amorphous Ga-Zn mixed oxide with a molar Ga-to-Zn ratio of 5:1, Ga atom (bonded to 4 O; 3.45 Å from the defect) at an O vacancy holding two H (charge 0; as two H on metals; the missing O was bonded to 3 Ga; nearest metals Ga at 1.7 Å, Ga at 1.9 Å, Ga at 2.1 Å, Zn at 2.9 Å and Ga at 3.0 Å) | HSE06 on r2SCAN geometries (remark: such values missed their lab check; a learned potential made the glass) | ⁷¹Ga C_Q: 20.0 MHz
amorphous In-Ga oxide (In:Ga = 1:5), Ga atom (bonded to 4 O; 3.81 Å from the defect) at interstitial H (charge -1; as a hydroxyl; nearest metals Ga at 2.2 Å, Ga at 2.3 Å, Ga at 2.3 Å, Ga at 2.6 Å and Ga at 2.7 Å) | LAK on r2SCAN geometries (remark: such values missed their lab check; a learned potential made the glass; metals trap two of the electrons, and in HSE06 such forms are almost never as stable as charge +1; includes a lasting rearrangement of the glass) | ⁷¹Ga C_Q: 13.5 MHz
amorphous In-Ga-Zn oxide (In:Ga:Zn = 1:4:1), Ga atom (bonded to 4 O at 1.83 to 1.87 Å) (the 2nd highest in coupling of 3 such), defect-free, quenched sample 6 | HSE06 on r2SCAN geometries (remark: such values missed their lab check; a learned potential made the glass) | ⁷¹Ga C_Q: -15.7 MHz
amorphous In-Ga mixed oxide with a molar In-to-Ga ratio of 1:2, Ga atom (bonded to 4 O; 2.85 Å from the defect) at an O vacancy holding two H (charge +2; as one H on metal and a hydroxyl; the missing O was bonded to 2 Ga; nearest metals Ga at 1.8 Å, Ga at 2.0 Å, Ga at 2.7 Å, In at 3.3 Å and In at 3.5 Å) | r2SCAN (remark: such values missed their lab check; a learned potential made the glass) | ⁷¹Ga C_Q: 21.2 MHz | asymmetry η_Q of the quadrupole coupling tensor: 0.84